Simulation summary

amorphous InGaZnO4 of low density (5.53 g/cm³), H atom (neighbours In at 1.72 Å (which has 4 O); nearest O at 2.59 and 2.73 Å) at an O vacancy holding two H (charge 0; as two H on metals; the missing O was bonded to 2 In and 1 Zn; nearest metals In at 2.0 Å, Zn at 2.1 Å, In at 2.1 Å, Zn at 3.6 Å and Zn at 3.6 Å) by LAK on r²SCAN geometries (remark: such values missed their lab check, which had only other elements; a learned potential made the glass) → ²H quadrupole coupling C_Q (eQV_zz/h) 0.065 MHz, EFG asymmetry parameter η 0.03
In-Zn-O in the amorphous phase (In:Zn at. ratio 1:3), H atom (neighbours Zn at 1.67 Å (which has 3 O), Zn at 1.81 Å (3 O); nearest O at 2.84 and 2.84 Å) at an O vacancy holding two H (charge +2; as one H on metal and a hydroxyl; the missing O was bonded to 1 In and 3 Zn; nearest metals Zn at 2.0 Å, Zn at 2.3 Å, Zn at 2.4 Å, In at 2.4 Å and Zn at 3.2 Å) by r2SCAN meta-GGA (remark: such values missed their lab check, which had only other elements; a learned potential made the glass) → ²H quadrupole coupling C_Q (eQV_zz/h) 0.038 MHz, EFG asymmetry parameter η 0.86
In-Ga-Zn oxide (amorphous, 2:1:1 metal atomic ratio), H atom (of a hydroxyl; nearest O at 0.975 and 2.05 Å; its O has Ga at 1.92 Å (which has 5 O), Zn at 2.03 Å (5 O), In at 2.35 Å (4 O)) at interstitial H (charge -1; as a hydroxyl; nearest metals Ga at 2.4 Å, Zn at 2.6 Å, Ga at 2.6 Å, Ga at 2.6 Å and In at 2.9 Å) by LAK on r²SCAN geometries (remark: such values missed their lab check, which had only other elements; a learned potential made the glass; the structure isn't a minimum in HSE06; metals trap two of the electrons, and in HSE06 such forms are almost never as stable as charge +1; includes a lasting rearrangement of the glass) → ²H quadrupole coupling C_Q (eQV_zz/h) 0.264 MHz, EFG asymmetry parameter η 0.05
In-Ga-Zn oxide (amorphous, 3:1:2 metal atomic ratio), H atom (of a hydroxyl; nearest O at 0.971 and 2.10 Å; its O has Zn at 2.00 Å (which has 4 O), In at 2.21 Å (5 O), In at 2.27 Å (6 O)) at interstitial H (charge +1; as a hydroxyl; nearest metals Zn at 2.2 Å, Ga at 2.5 Å, In at 2.6 Å, In at 2.9 Å and In at 2.9 Å) by LAK on r²SCAN geometries (remark: such values missed their lab check, which had only other elements; a learned potential made the glass) → ²H quadrupole coupling C_Q (eQV_zz/h) 0.279 MHz, EFG asymmetry parameter η 0.03
amorphous In-Ga-Zn oxide (In:Ga:Zn = 1:3:2), H atom (neighbours Ga at 1.55 Å (which has 3 O); nearest O at 2.48 and 2.64 Å) at an O vacancy holding one H (charge -1; as H on metal; the missing O was bonded to 3 Ga; nearest metals Ga at 1.4 Å, In at 2.1 Å, Zn at 2.4 Å, Ga at 3.3 Å and Ga at 3.4 Å) by LAK on r²SCAN geometries (remark: such values missed their lab check, which had only other elements; a learned potential made the glass; metals trap two of the electrons, and in HSE06 such forms are almost never as stable as charge +1) → ²H quadrupole coupling C_Q (eQV_zz/h) 0.077 MHz, EFG asymmetry parameter η 0.09
In-Ga-Zn oxide (amorphous, 4:2:3 metal atomic ratio), H atom (of a hydroxyl; nearest O at 0.970 and 2.30 Å; its O has Zn at 2.02 Å (which has 4 O), In at 2.29 Å (6 O), Zn at 2.32 Å (5 O)) at interstitial H (charge +1; as a hydroxyl; nearest metals Zn at 2.3 Å, Zn at 2.6 Å, Zn at 2.7 Å, In at 2.8 Å and In at 2.8 Å) by HSE06 on r²SCAN geometries (remark: such values missed their lab check, which had only other elements; a learned potential made the glass) → ²H quadrupole coupling C_Q (eQV_zz/h) 0.293 MHz, EFG asymmetry parameter η 0.08
In-Ga-O in the amorphous phase (In:Ga at. ratio 2:1), H atom (neighbours Ga at 1.93 Å (which has 4 O), In at 2.00 Å (5 O), In at 2.23 Å (3 O); nearest O at 2.45 and 2.52 Å) at an O vacancy holding one H (charge -1; as H on metal; the missing O was bonded to 3 In and 1 Ga; nearest metals In at 1.7 Å, Ga at 2.2 Å, In at 2.2 Å, Ga at 2.5 Å and Ga at 3.5 Å) by HSE06 on r²SCAN geometries (remark: such values missed their lab check, which had only other elements; a learned potential made the glass; metals trap two of the electrons, and in HSE06 such forms are almost never as stable as charge +1) → ²H quadrupole coupling C_Q (eQV_zz/h) 0.033 MHz, EFG asymmetry parameter η 0.80
In-Ga-Zn oxide (amorphous, 1:3:6 metal atomic ratio), H atom (neighbours Ga at 1.59 Å (which has 3 O), Zn at 2.05 Å (4 O); nearest O at 2.51 and 2.65 Å) at an O vacancy holding one H (charge +1; as H on metal; the missing O was bonded to 2 Ga and 2 Zn; nearest metals Ga at 1.8 Å, Ga at 2.3 Å, Zn at 2.3 Å, Zn at 2.5 Å and Zn at 3.2 Å) by r2SCAN meta-GGA (remark: such values missed their lab check, which had only other elements; a learned potential made the glass) → ²H quadrupole coupling C_Q (eQV_zz/h) 0.069 MHz, EFG asymmetry parameter η 0.22
Ga-Zn-O in the amorphous phase (Ga:Zn at. ratio 1:2), H atom (of a hydroxyl; nearest O at 0.970 and 2.52 Å; its O has Ga at 1.92 Å (which has 4 O), Zn at 2.08 Å (4 O), Zn at 2.22 Å (5 O)) at interstitial H (charge +1; as a hydroxyl; nearest metals Ga at 2.4 Å, Zn at 2.5 Å, Zn at 2.6 Å, Ga at 2.8 Å and Zn at 3.1 Å) by HSE06 on r²SCAN geometries (remark: such values missed their lab check, which had only other elements; a learned potential made the glass) → ²H quadrupole coupling C_Q (eQV_zz/h) 0.290 MHz, EFG asymmetry parameter η 0.02
In-Ga-Zn oxide (amorphous, 2:2:1 metal atomic ratio), H atom (of a hydroxyl; nearest O at 0.963 and 2.36 Å; its O has In at 2.14 Å (which has 6 O), In at 2.15 Å (5 O)) at interstitial H (charge -1; as a hydroxyl; nearest metals In at 2.6 Å, In at 2.6 Å, In at 2.8 Å, Zn at 3.1 Å and In at 3.2 Å) by HSE06 on r²SCAN geometries (remark: such values missed their lab check, which had only other elements; a learned potential made the glass; metals trap two of the electrons, and in HSE06 such forms are almost never as stable as charge +1; includes a lasting rearrangement of the glass) → ²H quadrupole coupling C_Q (eQV_zz/h) 0.313 MHz, EFG asymmetry parameter η 0.03
Ga-Zn-O in the amorphous phase (Ga:Zn at. ratio 5:1), H atom (neighbours Ga at 1.69 Å (which has 3 O), Ga at 1.73 Å (4 O); nearest O at 2.50 and 2.56 Å) at an O vacancy holding two H (charge 0; as two H on metals; the missing O was bonded to 3 Ga; nearest metals Ga at 1.6 Å, Ga at 2.0 Å, Ga at 2.1 Å, Ga at 3.5 Å and Ga at 3.5 Å) by HSE06 on r²SCAN geometries (remark: such values missed their lab check, which had only other elements; a learned potential made the glass) → ²H quadrupole coupling C_Q (eQV_zz/h) 0.071 MHz, EFG asymmetry parameter η 0.28
amorphous In-Ga-Zn oxide (In:Ga:Zn = 1:2:1), H atom (of a hydroxyl; nearest O at 0.978 and 1.95 Å; its O has Zn at 2.02 Å (which has 5 O), Zn at 2.19 Å (4 O), In at 2.21 Å (5 O)) at interstitial H (charge +1; as a hydroxyl; nearest metals Zn at 2.3 Å, Ga at 2.5 Å, In at 2.7 Å, Zn at 2.8 Å and Ga at 3.0 Å) by HSE06 on r²SCAN geometries (remark: such values missed their lab check, which had only other elements; a learned potential made the glass; includes a lasting rearrangement of the glass) → ²H quadrupole coupling C_Q (eQV_zz/h) 0.254 MHz, EFG asymmetry parameter η 0.05